Computed values

Calculations on Fe<sub>6</sub>GaGe (P-6m2) with AM05 yield a density of electronic states g(E) within roughly 0.4 eV on either side of the Fermi level of 0.768 states/eV per atom, a spin polarization P close to the Fermi level of -24.67 % and a max. atomic spin moment m<sub>s</sub> of 2.211 Bohr magnetons.

Calculations on Y<sub>3</sub>Ru<sub>3</sub>Ga<sub>8</sub> (C2/m) with r2SCAN+rVV10 yield a density of electronic states g(E) within roughly 0.4 eV on either side of the Fermi level of 0.488 states/eV per atom.